Calculated properties

Formula	Space group	Functional	Result
Sc$_2$FeRh$_4$AlB$_2$	P4/mbm	r²SCAN	enthalpy of formation -0.90 eV/atom
Ag$_2$Th$_2$N$_2$TeSe	P4mm	r²SCAN	net magnetic moment μ 0.00 μ_B/atom
LiCoPd$_2$Be$_2$	P4/mmm	r²SCAN	enthalpy of formation -0.37 eV/atom
SrNi2(PO4)2	R-3	r²SCAN+U	elastic shear modulus 55 GPa; Young's modulus (Y) 134 GPa
ZrNb$_3$Fe$_8$	I$\bar{4}$2d	r²SCAN	site magnetic moment (max.) 2.50 μB; saturation magnetisation μ_0M_s 1.16 T; absolute value of the spin polarization at E$_F$ 26 %; energy of the lowest non-ferromagnetic order relative to the ferromagnetic state 52 meV per magnetic atom
ZnNiSb$_2$O$_5$	P1	r²SCAN+U+rVV10	calculated min. direct gap 1.82 eV
CaBe4CN2	Amm2	HSE	calculated min. direct gap 2.38 eV
RuIrO$_3$(TeO$_3$)	P2$_1$	r²SCAN+rVV10	calculated band gap 0.00 eV